Simulation summary

* unsupported 4-cation-layer slab model of the rutile (P42/mnm) TiO2 (101) surface, bare: r²SCAN+rVV10 (remark: not checked against measurements; these methods wrongly put other TiO2 phases below rutile) excess energy over the rutile-type (P42/mnm) bulk crystal 559.2 meV per cation
* W(110) (clean surface), reaction SiMe3(NHSiMe3) → C6H18NSi2* + H* (by C-H scission; SiMe3(NHSiMe3) = hexamethyldisilazane), 1.13 nm² cell: RPBE//r²SCAN+rVV10 (remark: not checked against measurements) ΔE_rxn (separated reactants → adsorbed products) 0.06 eV
* a-SiO2 with OH:Si = 1:6 (Si36O75H6 cell), reaction Si-O + H2 → Si-H + H-O of one molecule with one Si-O bond, at one 1.61 Å bond picked as typical, with the attacked Si bonded to 4 O, and the leaving O to 2 Si at an angle of 157° to the bond: r²SCAN+rVV10 (remark: this method missed its lab check on reaction energies; the glass is a bond-switching model) free energy change of the reaction at 25 °C with every gaseous species at 1 bar 1.83 eV, free energy change of the reaction at 400 °C with every gaseous species at 1 bar 2.30 eV, free energy change of the reaction at 900 °C with every gaseous species at 1 bar 2.91 eV
* adlayer of Cp on Si-terminated TiSi(210) (axes b < c < a), 1.95 nm² cell: r²SCAN+rVV10//rev-vdW-DF2 (remark: not checked against measurements; the surface itself rearranges) average formation energy per adsorbate at a coverage of 3.1 nm⁻², relative to gas-phase CH4 and H2 5.64 eV, average formation energy per adsorbate at a coverage of 3.6 nm⁻², relative to gas-phase CH4 and H2 5.77 eV, average formation energy per adsorbate at a coverage of 4.1 nm⁻², relative to gas-phase CH4 and H2 5.91 eV
* the Σ97 (5 5 12)[1-10] symmetric tilt grain boundary in bcc Mo: DFT (PBEsol) (remark: the same calculation in r2SCAN missed its lab check) grain boundary energy 1.604 J m-2
* organosilicate glass (SiCOH) with CH3/Si = 1 (Si22C22O33H66 model), reaction Si-CH3 + H2O → Si-OH + CH4 of one molecule with one Si-CH3 bond, at one 1.85 Å bond picked for a low transition state, with the attacked Si bonded to 2 O and 2 C, and the leaving C to 3 H and 1 Si at angles of 111°, 111° and 113° to the bond: r²SCAN+rVV10 (remark: this method missed its lab check on reaction energies; the glass is a bond-switching model) Δ_rG at 25 °C and gas partial pressures of 1 bar each, with the by-product released as a gas -1.15 eV, Δ_rG at 400 °C and gas partial pressures of 1 bar each, with the by-product released as a gas -1.12 eV, Δ_rG at 900 °C and gas partial pressures of 1 bar each, with the by-product released as a gas -1.05 eV
* elementary step cyclo[C(CH2CH3)CH2CH2CH2CH]* → cyclo[C(CH2CH3)CH2CH2CHCH]* + H* on the Al/Ir-terminated IrAl(110) surface: harmonic transition-state theory on RPBE//rev-vdW-DF2 log10 of the reverse rate coefficient in s⁻¹ per surface site at 300 °C, for unit coverages of the reacting species 5.5, log10 of the reactive sticking coefficient at 300 °C -13.1
* hydroxylated α-Al2O3(0001) (15.3 nm⁻² bridging OH) with 0.7 nm⁻² adsorbed HCl, 1.37 nm² cell: r²SCAN+rVV10 (remark: from a provisional projection) ⟨ICOHP⟩ of H–O bonds, added H bound to 1 O -7.08 eV, average H–O ICOBI of added H atoms coordinated to 1 O 0.56